Computed values

According to optB86b-vdW on r²SCAN geometries, Ni migration by the vacancy mechanism in HfC (space group Fm-3m) (on C's site, paired with a vacancy of C) (remark: not checked against measurements) has a binding energy of the solute–vacancy pair (positive values mean binding) of 0.17 eV.

At the r²SCAN level, Re diffusing by the vacancy mechanism in AlNi (space group Pm-3m) (substitutional on the Ni site, paired with V_Ni) (remark: not checked against measurements) shows a binding energy of the solute–vacancy pair (positive values mean binding) of 0.08 eV.